Calculated properties

We ran r²SCAN on an O atom (bonded to 3 Ga; 3.64 Å from the defect) at interstitial H (charge -1; as H on metal; nearest metals Zn at 1.6 Å, Zn at 2.0 Å, Zn at 3.2 Å, Ga at 3.2 Å and Zn at 3.5 Å) in amorphous Ga-Zn oxide (Ga:Zn = 1:1) (remark: such values missed their lab check; a learned potential made the glass; usually not the lowest form at this charge) and found that its oxygen-17 quadrupolar coupling C_Q is 5.63 MHz and its quadrupolar asymmetry parameter ηQ is 0.60. We ran HSE06 on r2SCAN geometries on an O atom (bonded to 3 Ga; 3.76 Å from the defect) at interstitial H (charge -1; as H on metal; nearest metals In at 1.8 Å, In at 2.0 Å, Ga at 2.7 Å, Ga at 2.9 Å and Ga at 3.0 Å) in In-Ga-O in the amorphous phase (In:Ga at. ratio 1:2) (remark: such values missed their lab check; a learned potential made the glass; usually not the lowest form at this charge) and found that its oxygen-17 quadrupolar coupling C_Q is 5.82 MHz. We ran LAK on r2SCAN geometries on an O atom (bonded to 3 In and 1 Ga; 3.99 Å from the defect) at interstitial H (charge +1; as a hydroxyl; nearest metals In at 2.5 Å, Ga at 2.6 Å, Zn at 2.6 Å, In at 2.6 Å and In at 2.7 Å) in amorphous InGaZnO_x (In/Ga/Zn molar ratio 3/1/1) (remark: such values missed their lab check; a learned potential made the glass) and found that its oxygen-17 quadrupolar coupling C_Q is 1.34 MHz. We ran LAK on r2SCAN geometries on an O atom (bonded to 1 In, 1 Ga and 1 Zn at 1.84 to 2.15 Å) in amorphous InGaZnO_x (In/Ga/Zn molar ratio 3/2/1) (non-defective cell, melt-quench realization 7) (remark: such values missed their lab check; a learned potential made the glass) and found that its oxygen-17 quadrupolar coupling C_Q is 3.67 MHz. When an O atom (bonded to 1 In and 2 Ga; 2.66 Å from the defect) at an O vacancy holding one H (charge +1; as H on metal; the missing O was bonded to 3 In and 1 Ga; nearest metals In at 2.3 Å, In at 2.4 Å, Ga at 2.4 Å, In at 2.5 Å and Ga at 2.8 Å) in amorphous InGaZnO_x (In/Ga/Zn molar ratio 2/3/1) is calculated with r²SCAN (remark: such values missed their lab check; a learned potential made the glass), the oxygen-17 quadrupolar coupling C_Q is 5.44 MHz and the quadrupolar asymmetry parameter ηQ is 0.35. When an O atom (neighbours Zn at 1.93 Å (which has 4 O), Zn at 1.97 Å (4 O), Zn at 1.97 Å (4 O), In at 2.20 Å (5 O); 2.74 Å from the defect) at an O vacancy (charge 0; the missing O was bonded to 2 In and 2 Zn; nearest metals Zn at 1.7 Å, In at 2.1 Å, In at 2.1 Å, Zn at 2.7 Å and Zn at 3.3 Å) in In-Zn-O in the amorphous phase (In:Zn at. ratio 1:2) is calculated with HSE06 on r2SCAN geometries (remark: such values missed their lab check; a learned potential made the glass; it may ionize in a larger cell; the sign means little, as η is near 1), the oxygen-17 quadrupolar coupling C_Q is -2.07 MHz and the quadrupolar asymmetry parameter ηQ is 0.92. We ran HSE06 on r2SCAN geometries on an O atom (bonded to 2 Ga and 1 Zn; 2.60 Å from the defect) at an O vacancy with one H 2.5 Å away (charge -1; as H on metal; the missing O was bonded to 2 In, 1 Ga and 1 Zn; the metals nearest to the vacant site are In at 1.8 Å, In at 1.9 Å, Ga at 2.3 Å, Zn at 2.5 Å and Zn at 3.7 Å) in amorphous InGaZnO_x (In/Ga/Zn molar ratio 1/3/2) (remark: such values missed their lab check; a learned potential made the glass; metals trap two of the electrons, and in HSE06 such forms are almost never as stable as charge +1) and found that its oxygen-17 quadrupolar coupling C_Q is -4.79 MHz. When an O atom (bonded to 2 In and 2 Zn; 2.60 Å from the defect) at interstitial H (charge -1; as H on metal; nearest metals Zn at 1.7 Å, In at 2.0 Å, Zn at 2.5 Å, Zn at 3.2 Å and In at 3.3 Å) in amorphous In-Zn oxide (In:Zn = 5:1) is calculated with LAK on r2SCAN geometries (remark: such values missed their lab check; a learned potential made the glass; usually not the lowest form at this charge), the oxygen-17 quadrupolar coupling C_Q is -1.38 MHz. When an O atom (bonded to 3 Ga; 2.26 Å from the defect) at interstitial H (charge -1; as a hydroxyl; nearest metals Ga at 2.2 Å, Zn at 2.5 Å, Ga at 2.5 Å, Ga at 2.7 Å and Ga at 3.1 Å) in amorphous Ga-Zn oxide (Ga:Zn = 5:1) is calculated with r²SCAN (remark: such values missed their lab check; a learned potential made the glass; metals trap two of the electrons; includes a lasting rearrangement of the glass), the oxygen-17 quadrupolar coupling C_Q is 4.79 MHz and the quadrupolar asymmetry parameter ηQ is 0.52. We ran LAK on r2SCAN geometries on an O atom (bonded to 2 In and 2 Zn at 1.95 to 2.32 Å) in In-Zn-O in the amorphous phase (In:Zn at. ratio 1:3) (non-defective cell, melt-quench realization 5) (remark: such values missed their lab check; a learned potential made the glass) and found that its oxygen-17 quadrupolar coupling C_Q is 2.57 MHz. When an O atom (bonded to 2 In and 2 Ga at 1.97 to 2.28 Å) in amorphous In-Ga oxide (In:Ga = 1:1) (defect-free, quenched sample 7) is calculated with LAK on r2SCAN geometries (remark: such values missed their lab check; a learned potential made the glass), the oxygen-17 quadrupolar coupling C_Q is -3.46 MHz. We ran r2SCAN with semicore states on an O atom (bonded to 2 Ga and 1 Zn at 1.82 to 1.93 Å) in amorphous InGaZnO_x (In/Ga/Zn molar ratio 1/4/1) (non-defective cell, melt-quench realization 8) (remark: such values missed their lab check; a learned potential made the glass) and found that its oxygen-17 quadrupolar coupling C_Q is 4.30 MHz.